Simulation summary

We ran r2SCAN on the (110) surface of Cd2OTe (I-42d) (8.2 Å film) and found that its ionization potential is 5.38 eV. When the (010) Al₄Mg₂Sr₃ surface (C2/m, #12) (9.6 Å slab) is calculated with PBEsol, the density of states within about 0.2 eV of the Fermi level is 0.628 states/eV per atom. When the neutral point defect V_As (4-fold site) in Al₃As₂B₃P₄ (P3m1, #156) (48-site supercell) is calculated with r2SCAN, the net spin moment of the cell is 1 μB and the largest spin moment on one atom is 0.350 μB. When the point defect Sc_Pt in MgAgAs-type GePtTi (1 out of 8) is calculated with PBEsol+DMFT, the largest lasting moment of a d shell in the paramagnet is 0.476 μB and the largest instantaneous moment of a d shell is 1.616 μB.